DFT results

| compound | system | functional | remark | result |
|---|---|---|---|---|
| a-Si3N4 surface bearing 4.3 NH2 groups and 4.3 NH groups per nm² | MoOF4 adsorbed on a full inhibitor layer of acetic acid (bound by AcOH + NH2* → C2H3O2* + NH3; 4.3 per nm²), less one molecule per cell,, supercell area 1.16 nm², p_gas = 10 Pa | transition-state theory on HSE06-D3(BJ)//r2SCAN+rVV10 | not checked against measurements; one patch of a glass that a learned potential made; the slab has a lower form; with estimated vibrations | log10 of the fractional coverage of physisorbed or chemisorbed intact molecules in equilibrium with the gas at 400 °C, not counting reactions -4.1 |
| OH-covered Cu2O(100) (5.6 bridging OH per nm²), a model for native Cu oxide | bis(ethylcyclopentadienyl)ruthenium adsorbed on a full inhibitor layer of ethanol (bound by EtOH + OH* → C2H5O* + H2O; 5.6 per nm²), less one molecule per cell,, supercell area 1.43 nm², p_gas = 10 Pa | transition-state theory on rev-vdW-DF2//r2SCAN+rVV10 | not checked against measurements; with estimated vibrations | log10 of the fractional coverage of physisorbed or chemisorbed intact molecules in equilibrium with the gas at 250 °C, not counting reactions -9.6 |
| non-crystalline SiO2 with 4.1 surface OH groups per square nanometer | tricarbonyl(trimethylenemethane)ruthenium adsorbed on a full inhibitor layer of pivalic acid (bound by tBuCOOH + OH* → C5H9O2* + H2O; 2.8 per nm²), supercell area 1.45 nm², p_gas = 10 Pa | transition-state theory on ωB97M-V//r2SCAN+rVV10 | not checked against measurements; one patch of a glass that a learned potential made; the slab has a lower form; with estimated vibrations | log10 of the fractional coverage of physisorbed or chemisorbed intact molecules in equilibrium with the gas at 250 °C, not counting reactions -7.4 |
| Ru(0001) (clean surface) | butylphosphonic acid adsorbed, supercell area 1.01 nm², p_gas = 10 Pa | transition-state theory on rev-vdW-DF2//r2SCAN+rVV10 | this method missed its lab check on desorption | log10 of the fractional coverage of physisorbed or chemisorbed intact molecules in equilibrium with the gas at 250 °C, not counting reactions -0.9 |
| Mo(110) (clean surface) | MoO2Cl2 adsorbed on a full inhibitor layer of benzaldehyde (bound by benzaldehyde → C7H5O* + ½ H2; 2.0 per nm²), supercell area 1.54 nm², p_gas = 10 Pa | transition-state theory on optB88-vdW//r2SCAN+rVV10 | not checked against measurements; with estimated vibrations | log10 of the fractional coverage of physisorbed or chemisorbed intact molecules in equilibrium with the gas at 400 °C, not counting reactions 0.0 |
| W(110) (clean surface) | tetrakis(dimethylamido)hafnium adsorbed on a full inhibitor layer of trimethoxy(propyl)silane (bound by Si(nPr)(OMe)3 → SiC5H13O2* + CH2O* + ½ H2; 2.0 per nm²), less one molecule per cell,, supercell area 1.48 nm², p_gas = 10 Pa | transition-state theory on r2SCAN+rVV10 | not checked against measurements; the reference layer relaxed to a lower form; with estimated vibrations | log10 of the fractional coverage of physisorbed or chemisorbed intact molecules in equilibrium with the gas at 250 °C, not counting reactions -0.2 |
| amorphous Al2O3 with 7.2 OH per nm² | MoO2Cl2 adsorbed on a full inhibitor layer of butyltrihydroxysilane (bound by Si(nBu)(OH)3 + OH* → SiC4H11O3* + H2O; 3.6 per nm²), less one molecule per cell,, 1.11 nm² cell, gas at 10 Pa | transition-state theory on HSE06-D3(BJ)//r2SCAN+rVV10 | not checked against measurements; one patch of a glass that a learned potential made; the reference layer relaxed to a lower form; the slab has a lower form; with estimated vibrations | log10 of the fractional coverage of physisorbed or chemisorbed intact molecules in equilibrium with the gas at 400 °C, not counting reactions -6.2 |
| Pt(111) (clean surface) | dichlorobis(cyclopentadienyl)hafnium adsorbed, supercell area 1.07 nm², p_gas = 10 Pa | transition-state theory on rev-vdW-DF2//r2SCAN+rVV10 | this method missed its lab check on desorption; a lower, reacted state exists; its electronic state is in doubt | log10 of the fractional coverage of physisorbed or chemisorbed intact molecules in equilibrium with the gas at 250 °C, not counting reactions -3.3 |